Task: estimate the GGA-PBE result for the (010) surface of TiVSi4 (Amm2) (5.2 Å film).
Answer: WF 4.5 eV

Q: What does GGA-PBE give for the (0001) surface of trigonal TiTa2 (P-3m1, No. 164) (5.7 Å slab) (remark: doubtful: it includes the strain energy of another functional's geometry)?
A: The specific surface energy is 2.6 J/m2.

Task: estimate the GGA-PBE result for the (100) surface of orthorhombic Na2La2Sb2O (Imm2, No. 44) (11.7 Å slab) (remark: doubtful).
Answer: WF 3.2 eV

Q: What does GGA-PBE give for the (010) surface of orthorhombic NbTiGe2 (Cmmm, No. 65) (9.5 Å slab)?
A: The specific surface energy is 1.0 J/m2.